crystal, space group, case, theory, remark, result
monoclinic ordered Cd0.4Hg0.2Zn0.4Te, "Cm, monoclinic", -, EV93, -, theoretical largest gap near EF 0.741 eV; theoretical energy gap between occupied and unoccupied states 0.741 eV
monoclinic Ga2AlP3, "Pm, monoclinic", "point defect V_Ga^{×} (site 4 of 4), 24-atom cell, from the pure elements", r2SCAN, -, E_f 4.72 eV
Nb2Co2GaSb, I-42d, -, vdW-DF2, -, theoretical largest gap near EF 0.649 eV; theoretical energy gap between occupied and unoccupied states 0.649 eV
eta-Mn3N2, -, "(110)-oriented surface, 4.0 Å film", HSE06, not the ground state, theoretical band gap 0.00 eV
tetragonal LaGa3Al, "I4mm, tetragonal", "(100)-oriented surface, 9.0 Å film", PBEsol, -, electronic density of states near the Fermi level (within about 0.2 eV) 0.336 states/eV per atom
trigonal HfSnSe2Te2, "P3m1, trigonal", "point defect I_Te (next to 3 Sn), 1 in 8", r2SCAN+D3(BJ), -, substitution energy E_sub -0.78 eV
Cs3MnO3, P1, "Ba substituting for Cs (5-fold site), 1 in 12", PBEsol, doubtful: it includes the strain energy of another functional's geometry, substitution energy E_sub -0.62 eV
monoclinic ordered Mg0.2Cd0.4Hg0.4Te, "Cm, monoclinic", "point defect Hg_i^{×}, 30-atom cell, from the pure elements", r2SCAN, -, E_f 1.27 eV
SrAg6In4, P3, "Tl substituting for In (11-fold site), 1 in 12", r2SCAN, -, substitution energy E_sub 0.40 eV
tetragonal Mg4Sc3TiRh4Pt4, "P-42m, tetragonal", -, MS-B86bl, -, electronic density of states near the Fermi level (within about 0.4 eV) 0.410 states/eV per atom
rhombohedral Pt3Cu, "R-3m, rhombohedral", "(10-10)-oriented surface, 3.9 Å film", r2SCAN, -, electronic density of states near the Fermi level (within about 0.2 eV) 1.231 states/eV per atom
YCuSe2, P21/c, -, vdW-DF2, -, theoretical largest gap near EF 0.935 eV; theoretical energy gap between occupied and unoccupied states 0.935 eV
rhombohedral Y2Co3Ge, "R-3m, rhombohedral", "point defect Sc_Y, 1 in 8", MS0, doubtful: it includes the strain energy of another functional's geometry, substitution energy E_sub -0.37 eV
trigonal NbS, "P3m1, trigonal", "point defect Co_Nb, 1 in 18", GFN1-xTB (tight binding), doubtful: it relaxed to a cell whose proportions differ from the given one's by over 8%, electronic density of states near the Fermi level (within about 0.4 eV) 1.571 states/eV per atom
Ga3Al2N2As3, R3m, "(11-20) surface, 5.5 Å film", HSE06, -, CBM depth below vacuum 4.32 eV
hexagonal ordered InSe0.75S0.25, "P6_3mc, hexagonal", "point defect As_Se (site 3 of 3), 1 in 18", HSE06+D3(BJ), doubtful, total spin magnetic moment of the cell 1 μ_B
rhombohedral NiSe, "R-3m, rhombohedral", "point defect Sb_Ni, 1 in 14", PBEsol+DMFT, -, largest screened d-shell local moment in the paramagnetic phase 0.122 μ_B; highest instantaneous on-site magnetic moment of the d electrons 1.073 μ_B
monoclinic RbBeI3, "C2/m, monoclinic", -, r2SCAN, doubtful, hole effective mass (harmonic mean over directions) 1.774 m_0
trigonal Ce2N2Se, "P-3m1, trigonal", "(10-11)-oriented surface, 12.1 Å film", HSE06, -, theoretical band gap 1.58 eV
Ti2TaSb, P4/mmm, "(110) surface, 7.3 Å film", r2SCAN, -, electronic density of states near the Fermi level (within about 0.2 eV) 1.096 states/eV per atom
NbTe2, -, "point defect Fe_Nb in a sheet, 1 in 12", r2SCAN+rVV10, "doubtful: the moment doesn't fit the electron count, so bands are partly filled on this k-mesh", total spin magnetic moment of the cell 8.808 μ_B; largest atomic spin magnetic moment 2.432 μ_B
hexagonal TiIrGe, "P-6m2, hexagonal", -, r2SCAN, -, cell parameter a 4.252 Å; unit cell dimension c 2.868 Å; calculated density 11.56 g/cm^3; avg. NN distance rNN 2.584 Å; shortest nearest-neighbor distance 2.455 Å
orthorhombic Co4PdNi, "Amm2, orthorhombic", "(010)-oriented surface, 5.1 Å film", r2SCAN, -, surface energy γ 2.13 J/m^2
orthorhombic BaMnF4, "Cmc2_1, orthorhombic", "(010)-oriented surface, 7.5 Å film", HSE06, not the ground state, largest atomic spin magnetic moment 4.388 μ_B